According to rev-vdW-DF2//r2SCAN+rVV10, the reaction [C6H6N]* + WCl5 → Cl* + [C6H6N]WCl4 at a full inhibitor layer of aniline (bound by aniline + OH* → C6H6N* + H2O; 4.5 per nm²), less one molecule per cell, on amorphous Al2O3 with 7.2 OH per nm² (1.11 nm² cell) (remark: not checked against measurements; one patch of a glass that a learned potential made; the slab has a lower form) has a transition-state energy referenced to the reactants at infinite separation of 0.04 eV, an E_TS − E_IS, with the adsorbed state as initial state (IS) of 0.60 eV and a ΔE_r for non-interacting reactants going to non-interacting products of -0.48 eV. At the r2SCAN on r2SCAN+rVV10 geometries level, the reaction Si-N + H2S → Si-SH + H-N of one molecule with one Si-N bond in amorphous Si3N4 (lowest found in a search over such bonds) (remark: barely checked against measurements; a learned potential made the glass; probably about 0.2 eV too low, to judge by coupled cluster on molecules; the molecule may have easier ways to react) shows a transition state energy E_TS (referenced to the free gas and pristine glass) of 3.72 eV.